Computed values

With r2SCAN, we obtain for the Np-Ir compound NpIr2 (Fd-3m) a modulus of rigidity of 91.2 GPa, a tensile modulus of 239 GPa, a Poisson ratio of 0.31, a calculated density of 19 g cm⁻³, a bulk modulus of 211 GPa and a universal elastic anisotropy index of 0.24.
Calculations on the La-Cu-Au compound La2CuAu (Pmc2_1) with r2SCAN yield a modulus of rigidity of 16.9 GPa, a tensile modulus of 46.5 GPa, a Poisson ratio of 0.37, a calculated density of 8.47 g cm⁻³, a bulk modulus of 61.5 GPa and a universal elastic anisotropy index of 0.47.
With r2SCAN, we obtain for the Mg-Nb-Pd compound MgNbPd6 (P4/mmm) a modulus of rigidity of 79.9 GPa, a tensile modulus of 208 GPa, a Poisson ratio of 0.30, a calculated density of 10.3 g cm⁻³, a bulk modulus of 176 GPa and a universal elastic anisotropy index of 0.73.
With r²SCAN+rVV10, we obtain for C11H10ClCuN3O2 (P-1) a modulus of rigidity of 7.4 GPa, a tensile modulus of 19.2 GPa, a Poisson ratio of 0.31, a calculated density of 1.90 g cm⁻³, a bulk modulus of 14.9 GPa and a universal elastic anisotropy index of 4.9.